DFT results

| Crystal | Space group | Theory | Work function Φ [eV] |
|---|---|---|---|
| Ca2AuSi3 (010) surface | No. 69 | DFT-r2SCAN | 2.1 |
| beta-Mn-type Mo3Al2C (210) surface | - | r2SCAN+rVV10 | 4.4 |
| Cu3Au-type Pt3Sn (221) surface | - | DFT-r2SCAN | 4.9 |
| HfTi2O (001) surface | No. 65 | r2SCAN+rVV10 | 3.8 |